DFT results

Calculations on Ta17Se3S4 [P4mm] with r2SCAN+rVV10 yield a V/N of 17.7 Å3/atom.
Calculations on LaSiCN [I2_12_12_1] with HSE yield a calculated min. direct gap of 1.48 eV, a D_calc of 5.85 g/cm^3 and a signed distance to the hull of all other phases (positive above) of 297 meV/atom.